HSE06 gives monoclinic CuP₃O₈ [#12] a calculated band gap E_g of 4.4 eV. SCAN+rVV10 gives orthorhombic SnSTe [#74] an electronic density of states near the Fermi level (within about 0.4 eV) of 0.232 states/eV per atom. r2SCAN predicts that orthorhombic Pd-Au-Cu-Sn compound Pd₆AuCu₂Sn₃ [#47] has an a of 3.871 Å, a b lattice parameter of 4.049 Å and a length of lattice vector c of 12.14 Å. r2SCAN gives HCoOCl [P63mc] a volume per atom of 13 Å³/atom. r²SCAN+D3(BJ)-ATM predicts that Ta replacing Hf in tetragonal ordered Hf₀.₅Zr₀.₅O₂ [#109] (1 in 4) has a substitution energy of 3.5 eV. PET-OMat-S (machine-learned potential) gives a neutral Al vacancy (10-fold site) in Y3Ru2Al9 [Immm] (42-atom cell, from the pure elements) a formation energy of 1.8 eV. r2SCAN predicts that a neutral Co monovacancy (site 2 of 4) in rhombohedral Ti-Ta-Co compound Ti₃TaCo₈ [#160] (36-atom cell) (remark: doubtful) has an electronic density of states near the Fermi level (within about 0.4 eV) of 1.165 states/eV per atom, a spin polarization ratio near the Fermi energy of -24.80 %, a total magnetization of the cell of 22.83 Bohr magnetons and a largest local spin magnetic moment μ_spin of 1.613 Bohr magnetons. r2SCAN predicts that tetragonal Hf-Zr-Ag compound HfZrAg (100) [#107] (4.8 Å film) has a specific surface energy of 1.9 J m-2. DD-RSH-CAM gives neutral antisite As on the Ga sublattice (site 5 of 5) in orthorhombic ordered GaP₀.₁₂₅As₀.₈₇₅ [#25] (32-atom cell) a calculated largest gap near E_F of 0.484 eV and a calculated E_LUMO − E_HOMO of 0.484 eV. HSE06 gives a (010)-oriented slab of Ba-Ir-Sn compound BaIr₂Sn₂ (about 12 Å thick (on the ordered crystal's own axes), with Ge for the outermost Sn) an E_vac − E_F of 3.8 eV. optB88-vdW predicts that KAg2VO4 [I-42m] has a conduction-band effective mass of 0.96 m_e. MACE-MPA-0 (machine-learned potential) gives monoclinic hafnium niobium platinum germanide Hf₃NbPt₄Ge₄ [#6] a polycrystalline shear modulus in the Voigt-Reuss-Hill approximation of 72.48 GPa, a modulus of elasticity (Hill average) of 193.3 GPa, a largest normal-mode wavenumber at the simulation cell's Brillouin-zone center of 230.2 cm-1, an energy relative to the composition-weighted average of HfPtGe and NbPtGe in their Pnma forms of -0.715 meV/atom, a ν_H of 0.333 and a longitudinal wave velocity of the polycrystalline aggregate of 4.546 km s⁻¹. HSE06 predicts that orthorhombic Li₄CuNCl₂ (100) [#71] (3.6 Å film) has an ionization potential (IP) of 5.2 eV. HSEsol gives B1 AmP (110) (11.9 Å film) a total magnetic moment per atom of 3.0 μB per atom. SevenNet-l3i5 (machine-learned potential) gives a neutral Pd vacancy (site 2 of 2) in Pd2F5 [P-1] (28-atom cell, F-rich) a formation energy of -3.0 eV. HISS gives neutral antisite Mg on the As sublattice (6-fold site) in hexagonal magnesium ruthenium arsenide MgRu₆As₄ [#187] (33-atom cell) an electronic density of states near the Fermi level (within about 0.4 eV) of 0.406 states/eV per atom. HSE06 gives monoclinic La₈Bi₂AsP₃Te₂ [#12] a transverse wave speed c_T in a polycrystalline solid of 2.443 km s⁻¹ and a θ_D^el of 256.3 K. rMS-RPBEl gives the neutral C interstitial in trigonal Sc-Pt-Zn compound ScPtZn [#157] (27-atom cell, from the pure elements) (remark: doubtful: it includes the strain energy of another functional's geometry) a formation energy of 1.8 eV. BEEF-vdW gives Ta replacing Ti in cubic Ti-Fe-In compound TiFe₄In [#216] (1 in 4) (remark: doubtful: it includes the strain energy of another functional's geometry) a substitution energy of 0.4 eV. PBEsol gives Ge replacing Bi in a sheet of BiSb₃S₃Te₃ (1 in 4) an E_vac − E_F of 5.1 eV. SG4 gives tetragonal In₂GeSTe₂ (110) [#107] (11.8 Å film) (remark: doubtful: it includes the strain energy of another functional's geometry) a specific surface energy of 0.2 J m-2. r2SCAN gives the neutral H interstitial in α-cristobalite GeO₂ (24-atom cell, O-rich) a formation energy of 1.8 eV. r2SCAN gives a neutral H monovacancy in orthorhombic strontium platinum hydride SrPtH₄ [#71] (36-atom cell) a largest local spin magnetic moment μ_spin of 0.313 Bohr magnetons. r2SCAN gives monoclinic Ir-Bi compound IrBi₂ [#12] an electronic density of states near the Fermi level (within about 0.2 eV) of 0.475 states/eV per atom. LDA predicts that cubic magnesium silicide Mg₂Si (111) [#225] (14.6 Å film) has an electron affinity χ of 3.1 eV. r²SCAN+SOC predicts that MoSi2-type Au2Al [I4/mmm] has an electronic density of states near the Fermi level (within about 0.4 eV) of 0.224 states/eV per atom. HISS predicts that Zr8Zn7Cu [I4/mmm] (close pair) (remark: doubtful: it includes the strain energy of another functional's geometry) has a pair interaction energy (negative = attractive) of 0.089 eV. HSE12s gives orthorhombic LuFeO₃ (100) (8.3 Å film) a total magnetic moment per atom of 1.0 μB per atom. PBEsol predicts that Nb substituting for Pt in B20 PtAl [P213] (1 in 16) has a substitution energy of 3.0 eV. r²SCAN+SOC predicts that neutral antisite Se on the S sublattice (site 2 of 5) in trigonal Cd₂Zn₆S₅Se₃ [#156] (48-atom cell, from the pure elements) (remark: doubtful: it includes the strain energy of another functional's geometry) has a formation energy of 0.2 eV. SevenNet-l3i5 (machine-learned potential) gives monoclinic indium gallium arsenide InGa₂As₃ [#5] a volume per atom of 26 Å³/atom. PBEsol predicts that monoclinic Cu₂GeO₃ (010) [#9] (15.9 Å film) (remark: doubtful: the gap is so narrow that the bands may be crossed or inverted) has a calculated smallest valence-to-conduction band gap at the same k-point of 0.231 eV.